Crystal & Symmetry & Case & Method & Remark & Result & measured \\
\hline
CdSiNSb & P3m1 & - & DFT (PBE) & - & formation enthalpy 0.11 eV/atom & - \\
K4Ag2SbBi & Amm2, orthorhombic & - & PET-MAD-S 1.6 (machine-learned potential) & - & formation enthalpy -0.47 eV/atom & - \\
CuSn3O4 & Pmm2, orthorhombic & ultrathin sheet, 1L & PBE+D3(BJ) & - & DOS near EF (about ±0.2 eV) 0.097 states/eV per atom & - \\
ordered InSe0.5S0.5 & P3m1, trigonal & neutral sulfur on the selenium site (S_Se) (site 2 of 2), vs. pure elements, 32 atoms/cell & PET-OMat-S+D3(BJ) (machine-learned potential) & - & defect formation energy -0.25 eV & - \\
WSiC2(11-20) surface & P3m1, trigonal & film thickness 7.7 Å & DFT (PBEsol) & - & vacuum work function 4.64 eV & - \\
YScInN3 & P3m1 & Sr substituting for Y, 1 in 4 & DFT (PBE) & doubtful & net magnetic moment of the simulation cell (spin only) 0.000 Bohr magnetons; highest spin magnetic moment among all atomic sites 0.000 Bohr magnetons & - \\
AgInSn & P3m1, trigonal & - & DFT (PBEsol) & - & bulk modulus K 61 GPa & - \\
Bi2Sb2S3TeSe2 & Pm & - & PBE+D3 & doubtful & hole effective mass mh* harmonically averaged over directions 0.403 m_0 & - \\
TaMo & Cmmm & (100) surface, 11.2 Å film & DFT (r2SCAN) & - & DOS near EF (about ±0.2 eV) 1.078 states/eV per atom & - \\
Nb4PBr(110) surface & P4mm, tetragonal & film thickness 9.5 Å & DFT (PBE) & - & vacuum work function 4.19 eV & - \\
ordered Ga0.4In0.6As & Cm, monoclinic & neutral arsenic vacancy (V_As) (site 4 of 5), 40-atom simulation cell & HSE03 & doubtful & net magnetic moment of the simulation cell (spin only) 0.500 Bohr magnetons; highest spin magnetic moment among all atomic sites 0.037 Bohr magnetons & - \\
PdAu & P4/nmm & (100) surface, 5.7 Å film & DFT (r2SCAN) & - & vacuum work function 5.20 eV & - \\
Zn3CdO4 & P-43m & - & WC & - & longitudinal wave velocity of the polycrystalline aggregate 5.890 km s⁻¹; vt (polycrystal) 2.539 km s⁻¹; Debye temperature ΘD from the average sound velocity 365.2 K & - \\
cubic perovskite CsCdF3 & Pm-3m, cubic & neutral cadmium vacancy (V_Cd), vs. pure elements, 40 atoms/cell & DFT (PBE) & - & defect formation energy 6.61 eV & - \\
LiPd2Sn & Fm-3m, cubic & neutral tin on the lithium site (Sn_Li), vs. pure elements, 32 atoms/cell & DFT (r2SCAN) & - & defect formation energy 1.50 eV & - \\
alpha-PbO & - & ultrathin sheet, 4 ML & rev-vdW-DF2 & - & ionisation energy 4.38 eV & - \\
ordered Sn0.5Si0.5O2 & Pmn21, orthorhombic & - & DFT (PBE) & - & computed lowest direct band-gap energy E_dir 1.909 eV & - \\
ordered Ge0.25Si0.75(001) surface & P2/m, monoclinic & film thickness: 6.7 Å, termination: H & DFT (PBEsol) & - & computed lowest direct band-gap energy E_dir 0.974 eV & - \\
BiSb3Te6 & Cm, monoclinic & - & PBE+D3(BJ) & - & cell length a 15.22 angstrom; unit-cell edge length b 4.256 angstrom; cell length c 9.692 angstrom & - \\
hcp Cu(10-11) surface & P63/mmc, hexagonal & film thickness 9.8 Å & DFT-LDA & - & computed Eg 0.00 eV & bulk Cu (Fm-3m): band gap = 0 eV (a metal, no gap) \\
ordered Ge0.5Si0.5O2(010) surface & P21/c, monoclinic & film thickness 4.4 Å & PBE0+D3(BJ) & - & conduction band minimum below the vacuum level 4.76 eV & - \\
K2PtH6 & Fm-3m, cubic & - & DFT (PBE) & - & cell length a 8.173 angstrom & - \\
face-centered cubic Pd(001) surface & - & film thickness 17.4 Å & DFT (PBEsol) & - & surface energy 1.90 J m⁻² & Pd (fcc, Fm-3m): mean surface energy = 2.1 J/m² \\
beta-NiMn(110) surface & - & film thickness 16.3 Å & WC & - & vacuum work function 4.49 eV & - \\